Formula & Space group & Functional & Remark & Energy of mixing from ZrTe2 and ZrSe2 in the P-3m1 structure [meV/atom] \\
\hline
trigonal Zr4Te7Se & P3m1, no. 156 & HSE06+D3(BJ) & doubtful: it includes the strain energy of another functional's geometry & 7.007 \\